Computed values

Crystal	System	Functional	Remark	Hf 4f7/2 binding energy (referenced to the vacuum level of the adsorbate-free surface, calibrated to one measured line) [eV]
amorphous HfO2 with 6.7 F per nm²	surface Hf atom (bonded to 5 O and F, and to C of the adsorbate; 3.3 Å below the adsorbate-free surface's top heavy atom) beside intact adsorbed AlEt3, coverage 0.84 per nm²	r²SCAN ΔSCF on r²SCAN+rVV10 geometries	its lab check passed, but had no case like this; one small patch, and a learned potential made the glass; the surface is metastable, as it has a lower form; its calibration, in a metal, may not carry over; less sure for a transition metal in a compound	22.61